Q: What does r2SCAN+U give for CaV2O5 in Pmmn?
A: The average on-site force constant of Ca is 114 N/m, the average on-site force constant of V is 566 N/m and the average on-site force constant of O is 237 N/m.

Q: What does r2SCAN+rVV10 give for ordered W0.25Mo0.75Te0.5Se0.5S in P3m1, No. 156?
A: The average on-site force constant of W is 376 N/m, the average on-site force constant of Mo is 335 N/m, the average on-site force constant of Te is 186 N/m, the average on-site force constant of Se is 193 N/m and the average on-site force constant of S is 196 N/m.

Task: estimate the DFT (r2SCAN) result for MnAlCr4S8 in F-43m, No. 216.
Answer: average on-site force constant of Mn 123 N/m, average on-site force constant of Al 155 N/m, average on-site force constant of Cr 175 N/m and average on-site force constant of S 141 N/m

Q: What does r2SCAN+rVV10 give for copper germanium telluride in Imm2, No. 44?
A: The average on-site force constant of Cu is 78 N/m, the average on-site force constant of Ge is 136 N/m and the average on-site force constant of Te is 126 N/m.

Task: estimate the r2SCAN+rVV10 result for indium(III) selenide in Imm2, No. 44.
Answer: average on-site force constant of In 140 N/m and average on-site force constant of Se 113 N/m

Task: estimate the r2SCAN+U result for CuCo(PO4)2 in P21/m, No. 11.
Answer: average on-site force constant of Cu 388 N/m, average on-site force constant of Co 251 N/m, average on-site force constant of P 905 N/m and average on-site force constant of O 344 N/m

Q: What does DFT (r2SCAN) give for dysprosium titanate in Fd-3m, No. 227?
A: The average on-site force constant of Dy is 200 N/m, the average on-site force constant of Ti is 286 N/m and the average on-site force constant of O is 198 N/m.

Task: estimate the DFT (r2SCAN) result for SnSiF6 in C2/c.
Answer: average on-site force constant of Sn 99 N/m, average on-site force constant of Si 603 N/m and average on-site force constant of F 172 N/m

Q: What does DFT (r2SCAN) give for Sc4Ge2O in I4/mmm?
A: The average on-site force constant of Sc is 122 N/m, the average on-site force constant of Ge is 101 N/m and the average on-site force constant of O is 188 N/m.

Q: What does DFT (r2SCAN) give for Ti3InN in Cmcm, No. 63?
A: The average on-site force constant of Ti is 186 N/m, the average on-site force constant of In is 142 N/m and the average on-site force constant of N is 234 N/m.

Q: What does r2SCAN+U give for La5V2O12 in C2, No. 5?
A: The average on-site force constant of La is 200 N/m, the average on-site force constant of V is 434 N/m and the average on-site force constant of O is 161 N/m.

Task: estimate the DFT (r2SCAN) result for niobium monosulfide in P-6m2, No. 187.
Answer: average on-site force constant of Nb 198 N/m and average on-site force constant of S 195 N/m